Simulation summary

crystal & space group & functional & result \\
\hline
BaRu$_4$B$_4$ & P4$_2$/n & r2SCAN & distance between nearest boron atoms 1.81 Å; nearest-neighbour Ru–B distance 2.15 Å; nearest-neighbour Ba–B distance 3.00 Å \\
BaMgSe$_2$ & Cmcm & r2SCAN+rVV10 & nearest-neighbour Mg–Se distance 2.54 Å; nearest-neighbour Ba–Se distance 3.30 Å \\
MnZrO$_3$ & R3c & r2SCAN+U & nearest-neighbour Zr–O distance 2.05 Å; nearest-neighbour Mn–O distance 2.12 Å \\
CaLaC$_4$ & C2/m & r2SCAN & distance between nearest carbon atoms 1.27 Å; nearest-neighbour Ca–C distance 2.54 Å; nearest-neighbour La–C distance 2.66 Å \\